Simulation summary

r2SCAN + spin-orbit coupling run on NaBeB₃O₆ (space group Pna2₁), p-type carriers (remark: The holes are so heavy that they may hop rather than move in bands, which the calculation assumes) finished: peak relaxation-time-normalized power factor at 300 K = 6.7 ×10¹⁰ W/(m K² s), peak relaxation-time-normalized power factor at 600 K = 6.1 ×10¹⁰ W/(m K² s), peak relaxation-time-normalized power factor at 900 K = 5.8 ×10¹⁰ W/(m K² s)
DFT (r2SCAN) run on 4H-SnSe₂ finished: refractive index for light polarized perpendicular to the c axis = 3.151, refractive index nc (E ∥ c) = 2.756 [lab value: SnSe2 (P-3m1): refractive index 3.26 (in the basal plane), refractive index 2.88 (along c)]
DFT (r2SCAN) run on AgAl(SeO₄)₂ (space group C2/m) finished: formation energy = -1.16 eV per atom
DFT (r2SCAN) run on Hf₃Pd₄Bi₂Sb₂ (space group I4̄2m), temp. 300 K finished: κph ∥ a = 6.0 W m-1 K-1, LTC along the b-axis = 6.0 W m-1 K-1, κph ∥ c = 5.7 W m-1 K-1
r2SCAN + spin-orbit coupling run on Ca₃In₂P₄ (space group Pnnm) finished: intrinsic Seebeck coefficient at 600 K with DOS scattering = 325 μV/K, intrinsic Seebeck coefficient at 900 K with DOS scattering = 91 μV/K
r2SCAN + spin-orbit coupling run on Cu₄TiTe₄ (space group I4̄2m), p-type carriers (remark: The undoped crystal's own electrons and holes change the coefficient by 10 μV/K or more up to 10¹⁹ per cm³ at 900 K, and the second set's often at heavier doping and lower temperature too. Those values hang on the gap, and on giving electrons and holes the same relaxation time. r2SCAN usually makes a gap too narrow. HSE06 gives these bands a gap of 1.47 eV) finished: thermopower at 600 K for a doping level of 1e+18 cm⁻³ = 730 μV/K, thermopower at 600 K for a doping level of 1e+19 cm⁻³ = 533 μV/K, thermopower at 600 K for a doping level of 1e+20 cm⁻³ = 338 μV/K, thermopower at 600 K for a doping level of 1e+21 cm⁻³ = 163 μV/K
DFT (r2SCAN) run on NiGaCr₄Se₈ (space group F4̄3m), temp. 300 K finished: frequency at 50% cumulative lattice thermal conductivity for 100 nm grains = 66 1/cm, frequency at 90% cumulative lattice thermal conductivity for 100 nm grains = 131 1/cm
DFT (r2SCAN) run on RuPS (space group P2₁/c) finished: dNN(P–S) = 2.23 Å, dNN(Ru–S) = 2.32 Å
DFT (r2SCAN) run on MoPt (space group Pmma), temp. 300 K finished: median phonon MFP for thermal transport = 27 nm, median group velocity of heat-carrying phonons = 2.2 km s⁻¹, median relaxation time τ of the heat carriers = 14 ps
DFT (r2SCAN) run on γ-BaAlF₅ finished: nb = 1.483, index of refraction (polarization at polar angle 29° from z, azimuth 180° from x) = 1.488, index of refraction (polarization at polar angle 61° from z, azimuth 0° from x) = 1.492
DFT (r2SCAN) run on Ni₄Ir (space group I4/m) finished: linear strain along a (%) per 1% increase in volume = 0.33, Δc/c (%) per 1% ΔV/V = 0.34
r2SCAN+rVV10 run on Ca2ZnSbAs (space group P21/m), at 300 K finished: lattice thermal conductivity κL = 2.1 W m-1 K-1, monoisotopic lattice thermal conductivity = 2.1 W m-1 K-1, lattice thermal conductivity κL for 100 nm grains = 1.5 W m-1 K-1, lattice contribution to the thermal diffusivity = 1.5 mm²/s, volumetric heat capacity at constant volume = 1.45 MJ/(m³ K), mode-heat-capacity-weighted average anharmonic linewidth as a percentage of frequency = 2.2
r2SCAN+U run on LaMnO₄ (space group P2₁/c) finished: lanthanum phonon band centre = 121 1/cm, manganese phonon band centre = 367 1/cm, oxygen phonon band centre = 409 1/cm
DFT (r2SCAN) run on Mg₂Rh₃O₈ (space group C2/m), temp. 600 K finished: lattice thermal conductivity along the a axis within a single 100 nm grain = 2.2 W m-1 K-1, intragrain lattice thermal conductivity along b for a grain size of 100 nm = 4.6 W m-1 K-1, intragrain lattice thermal conductivity along c for a grain size of 100 nm = 5.0 W m-1 K-1
DFT (r2SCAN) run on Ti₃TaN₄ (space group Pm3̄m) finished: average linear thermal expansion coefficient at 300 K = 7.5 ppm/°C, average linear thermal expansion coefficient between 300 and 1000 K = 8.9 ppm/°C, direction-averaged linear thermal expansivity at 300 K from a full quasi-harmonic calculation = 7.8 ppm/°C, electronic thermal expansion coefficient αel = 0.1 ppm/°C, thermodynamic Gruneisen parameter (300 K) = 2.09, (∂P/∂T)_V at 300 K = 6.8 MPa/K
r2SCAN+U run on Sr₃ZnCoO₆ (space group C2/c), temp. 600 K finished: cubic anharmonicity of the forces at classical thermal amplitudes as a percentage of the harmonic term = 20, percentage of the inverse lifetime of heat-carrying phonons due to four-phonon collisions = 13, off-diagonal contribution to lattice thermal conductivity in percent = 31
DFT (r2SCAN) run on Ca₅(BO₃)₃F (space group Cm) (remark: signs depend on the cell's orientation) finished: electro-optic coefficient r13 = 1.12 pm/V, electro-optic coefficient r11 = 1.06 pm/V, electro-optic coefficient r33 = 0.70 pm/V, electro-optic coefficient r51 = 0.68 pm/V, electro-optic coefficient r31 = 0.58 pm/V, electro-optic coefficient r42 = 0.51 pm/V
r2SCAN+U run on MgIn2VO6 (space group P1) finished: upper limit of the phonon spectrum = 743 1/cm, highest Γ-point LO phonon wavenumber = 743 1/cm, average phonon wavenumber = 359 1/cm, Debye temp. (from avg. phonon frequency) = 689 K, maximum phonon gap = 31 1/cm, energy of zero-point lattice vibrations = 66.8 meV per atom
r2SCAN+U run on Ba₂Mn₂O₅ (space group Pbam) finished: energy above the convex hull = 22 meV per atom, calculated density = 6.08 g/cm³
DFT (r2SCAN) run on Cu2Ga2SeS3 (space group C2) finished: upper limit of the phonon spectrum = 378 1/cm, highest Γ-point LO phonon wavenumber = 378 1/cm, average phonon wavenumber = 201 1/cm, Debye temp. (from avg. phonon frequency) = 386 K, maximum phonon gap = 42 1/cm, energy of zero-point lattice vibrations = 37.4 meV per atom
DFT (r2SCAN) run on HfTi₃O₈ (space group P1̄), temp. 300 K finished: κph ∥ a = 3.9 W m-1 K-1, LTC along the b-axis = 3.7 W m-1 K-1, κph ∥ c = 3.9 W m-1 K-1
r2SCAN + spin-orbit coupling run on BaLaAgSe₃ (space group Cmcm), p-type carriers finished: thermopower at 900 K for a doping level of 1e+18 cm⁻³ = 683 μV/K, thermopower at 900 K for a doping level of 1e+19 cm⁻³ = 485 μV/K, thermopower at 900 K for a doping level of 1e+20 cm⁻³ = 292 μV/K, thermopower at 900 K for a doping level of 1e+21 cm⁻³ = 128 μV/K
HSE06 + spin-orbit coupling run on Li3AlH6 (space group R-3), holes finished: thermopower at 900 K for a doping level of 1e+18 cm⁻³ = 783 μV/K, thermopower at 900 K for a doping level of 1e+19 cm⁻³ = 585 μV/K, thermopower at 900 K for a doping level of 1e+20 cm⁻³ = 387 μV/K, thermopower at 900 K for a doping level of 1e+21 cm⁻³ = 193 μV/K
HSE06 + spin-orbit coupling run on Zr₃Ni₄Bi₂Sb₂ (space group I4̄2m), p-type carriers finished: thermopower at 900 K for a doping level of 1e+18 cm⁻³ = 1 μV/K, thermopower at 900 K for a doping level of 1e+19 cm⁻³ = 308 μV/K, thermopower at 900 K for a doping level of 1e+20 cm⁻³ = 261 μV/K, thermopower at 900 K for a doping level of 1e+21 cm⁻³ = 109 μV/K
DFT (r2SCAN) run on GdPt₂Si₂ (space group P4/nmm) finished: upper limit of the phonon spectrum = 389 1/cm, average phonon wavenumber = 184 1/cm, Debye temp. (from avg. phonon frequency) = 352 K, maximum phonon gap = 128 1/cm, energy of zero-point lattice vibrations = 34.1 meV per atom, constant-volume specific heat capacity at 298 K = 0.190 kJ/(kg K)
DFT (r2SCAN) run on BeSnN₂ (space group I4̄2d), temp. 600 K finished: κph ∥ a = 11 W m-1 K-1, LTC along the b-axis = 11 W m-1 K-1, κph ∥ c = 10 W m-1 K-1
DFT (r2SCAN) run on kesterite-type Cu₂ZnSnS₄, temp. 300 K finished: cubic anharmonicity of the forces at classical thermal amplitudes as a percentage of the harmonic term = 22, percentage of the inverse lifetime of heat-carrying phonons due to four-phonon collisions = 17, off-diagonal contribution to lattice thermal conductivity in percent = 1
r2SCAN + spin-orbit coupling run on Zr₃Pd₄As₄ (space group Pm) (remark: The undoped crystal's own electrons and holes change the coefficient by 10 μV/K or more up to 10²⁰ per cm³ at 300 K, up to 10²¹ at 600 K and up to 10²¹ at 900 K, and the second set's often at heavier doping and lower temperature too. Those values, of which some even have their sign reversed, hang on the overlap, and on giving electrons and holes the same relaxation time. r2SCAN can close a real gap. HSE06 gives these bands no gap) finished: intrinsic conductivity per relaxation time σ/τ at 300 K along the least conductive axis = 14 ×10¹⁸ per Ω m s, intrinsic conductivity per relaxation time σ/τ at 600 K along the least conductive axis = 15 ×10¹⁸ per Ω m s, intrinsic conductivity per relaxation time σ/τ at 900 K along the least conductive axis = 17 ×10¹⁸ per Ω m s
DFT (r2SCAN) run on C54 RuAl₂ finished: volume per atom = 13.7 Å3/atom
r2SCAN + spin-orbit coupling run on CsYCdSe₃ (space group Cmcm), p-type carriers finished: thermopower at 900 K for a doping level of 1e+18 cm⁻³ = 680 μV/K, thermopower at 900 K for a doping level of 1e+19 cm⁻³ = 482 μV/K, thermopower at 900 K for a doping level of 1e+20 cm⁻³ = 288 μV/K, thermopower at 900 K for a doping level of 1e+21 cm⁻³ = 121 μV/K
DFT (r2SCAN) run on KLiO (space group Cmce) finished: lattice vibrational free energy at 50 K = 56 meV per atom, lattice vibrational free energy at 100 K = 53 meV per atom, lattice vibrational free energy at 200 K = 40 meV per atom, lattice vibrational free energy at 298 K = 19 meV per atom, lattice vibrational free energy at 600 K = -84 meV per atom, lattice vibrational free energy at 1000 K = -277 meV per atom
DFT (r2SCAN) run on Cs₇Au₅O₂ (space group Immm) finished: lattice vibrational free energy at 50 K = 12 meV per atom, lattice vibrational free energy at 100 K = -2 meV per atom, lattice vibrational free energy at 200 K = -44 meV per atom, lattice vibrational free energy at 298 K = -99 meV per atom, lattice vibrational free energy at 600 K = -309 meV per atom, lattice vibrational free energy at 1000 K = -648 meV per atom